Calculated properties

Compound	Symmetry	System	Method	Remark	Result
rhombohedral In3O6Sc	R3, #146	-	HSE06	-	calculated Eg 3.71 eV
orthorhombic Al3As2P	C222_1, #20	-	PET-OMat-S (machine-learned potential)	-	formation enthalpy -0.53 eV atom⁻¹
ε-indium monoselenide	-	biaxially strained by +2% in the (0001) plane	CHGNet 0.3.0+D3(BJ) (machine-learned potential)	-	volume 29.6 Å³/atom
monoclinic Fe3O10P2	C2/m, #12	uniaxial [100] strain of +1%	PBE	-	net spin moment 0.79 μB/atom
V3PtSi4	Pm	-	PBEsol	-	calculated density 7.234 g/cm^3; average nearest-neighbor distance 2.430 Å; lattice parameter along the a axis 4.739 Å; cell length b 3.979 Å; lattice constant c 5.612 Å; angle between the a and c axes of the conventional cell 93.18 degrees
hexagonal Fe4MnNb	P-6m2, #187	biaxially strained by +3% in the (0001) plane	PET-OMat-S (machine-learned potential)	-	volume 12.9 Å³/atom
tetragonal Ge2Th3	P4/mbm, #127	-	r2SCAN	-	formation enthalpy -0.76 eV atom⁻¹
CoRu2O4	Fd-3m	-	RPBE	doubtful: it includes the strain energy of another functional's geometry	formation enthalpy -0.43 eV atom⁻¹
PbCdH4	P4/mmm	-	LDA	without LO-TO splitting	highest optical phonon frequency at Γ 886 cm^-1
triclinic GeIn8O16Si	P-1, #2	under 4 GPa	PBEsol	-	lattice parameter along the a axis 6.336 Å; cell length b 6.508 Å; lattice constant c 8.288 Å; calculated density 6.516 g/cm^3; average nearest-neighbor distance 1.965 Å; smallest first-neighbour distance of oxygen 1.743 Å
orthorhombic CoRh	Imma, #74	-	MACE-MPA-0 (machine-learned potential)	-	transverse wave speed cT in a polycrystalline solid 3.383 km s⁻¹; Debye temperature derived from elastic moduli 477.7 K
orthorhombic O4TiW	Cmmm, #65	biaxially strained by -1% in the (100) plane	PBEsol	-	volume 10.5 Å³/atom
Chevrel-phase LiMo6Se8	R-3, #148	biaxially strained by -3% in the (0001) plane	PBEsol	-	ε⊥ (normal to the (0001) plane) 2.334 %
CoNiCu2	P4mm	-	PBEsol	-	net spin moment 0.50 μB/atom
orthorhombic Ba2Se3Te3Zr2	Amm2, #38	-	PBE	-	DOS within ~0.2 eV of EF 0.242 states/eV per atom
orthorhombic HfO6Sr2Ti	Pmm2, #25	-	PBE	-	lattice parameter along the a axis 4.055 Å; cell length b 8.011 Å; lattice constant c 4.141 Å; calculated density 6.142 g/cm^3; average nearest-neighbor distance 2.094 Å